Measurements on NaFeO2 (phase not stated) find a density of 4.05 g/cm³. According to r2SCAN+U, sodium iron oxide (NaFeO<sub>2</sub>) (space group P2<sub>1</sub>3, cubic) has a density of 3.17 g/cm³ and an energy above competing phases of 115 meV/atom.

At the r2SCAN+U level, Li2CoFe3O6 (space group C2/m) shows a density of 4.96 g/cm³ and an energy above competing phases of 40 meV/atom.

At the r²SCAN level, strontium gallium technetium oxide (Sr<sub>2</sub>GaTcO<sub>6</sub>) (space group P4/mmm, tetragonal) shows a density of 6.08 g/cm³, an energy above competing phases of 23 meV/atom, a cohesive energy of 5.41 eV/atom and a states at Fermi level of 0.22 per eV per atom.

According to r²SCAN, titanium iron silicide (TiFe<sub>5</sub>Si<sub>2</sub>) (space group P4/mmm, tetragonal) has a density of 7.28 g/cm³, an energy above competing phases of 63 meV/atom, a cohesive energy of 4.97 eV/atom and a states at Fermi level of 0.44 per eV per atom.

According to r2SCAN+rVV10, cesium silver telluride (Cs<sub>3</sub>AgTe) (space group P6<sub>3</sub>/mmc, hexagonal) has a density of 3.38 g/cm³, an energy above competing phases of 315 meV/atom and a cohesive energy of 2.04 eV/atom.

According to r2SCAN+U, KNiFeF6 (space group Imma) has a density of 3.27 g/cm³ and an energy above competing phases of 36 meV/atom.

According to r²SCAN, rubidium palladium arsenide (Rb<sub>2</sub>Pd<sub>7</sub>As<sub>4</sub>) (space group R-3m, rhombohedral) has a density of 7.30 g/cm³, a cohesive energy of 3.63 eV/atom and a states at Fermi level of 0.51 per eV per atom.

According to r²SCAN, LaRh (space group Cmcm) has a density of 8.50 g/cm³, a cohesive energy of 5.45 eV/atom and a states at Fermi level of 0.34 per eV per atom.